Task: estimate the r²SCAN with spin-orbit coupling, self-consistent result for Y$_4$Co$_{19}$Ir (Imm2, No. 44).
Answer: K (self-consistent r2SCAN+SOC) 4.70 MJ/m³ and self-consistent r2SCAN magnetic anisotropy energy per magnetic atom 0.520 meV